Calculated properties

With GGA-PBE, we obtain for UAs2 (Fm-3m) a density of 8.94 g/cm³, an E_compound − E_competing phases of 314 meV per atom, an E_coh of 4.42 eV atom⁻¹ and a DOS at EF of 0.73 per eV per atom.

With r2SCAN meta-GGA, we obtain for LiZrRhPb (F-43m) a density of 9.77 g/cm³, an E_compound − E_competing phases of -16 meV per atom and an E_coh of 4.49 eV atom⁻¹.

With GGA-PBE, we obtain for HfGa4 (#139) a density of 8.50 g/cm³, an E_coh of 3.67 eV atom⁻¹ and a DOS at EF of 0.32 per eV per atom.

Calculations on BaCoSi2O6 (#43) with r2SCAN+U yield a density of 3.62 g/cm³ and an E_compound − E_competing phases of 150 meV per atom.

With r2SCAN+rVV10, we obtain for Ba3BN3 (#123) a density of 5.31 g/cm³, an E_compound − E_competing phases of -11 meV per atom and an E_coh of 4.97 eV atom⁻¹.

With r2SCAN meta-GGA, we obtain for Ta4V2Ni3Si3 (Amm2) a density of 11.16 g/cm³, an E_compound − E_competing phases of 53 meV per atom, an E_coh of 6.31 eV atom⁻¹ and a DOS at EF of 0.59 per eV per atom.

Calculations on Rb2O (#136) with r2SCAN+rVV10 yield a density of 3.51 g/cm³, an E_compound − E_competing phases of 82 meV per atom and an E_coh of 2.54 eV atom⁻¹. As measured, Rb2O (Fm-3m) has a density of 4 g/cm³ and a cohesive energy of 179.8 kcal/mol (experimental atomization energy per formula unit).

Calculations on Li4WO5 (#2) with r2SCAN meta-GGA yield a density of 5.47 g/cm³, an E_compound − E_competing phases of -48 meV per atom and an E_coh of 5.24 eV atom⁻¹.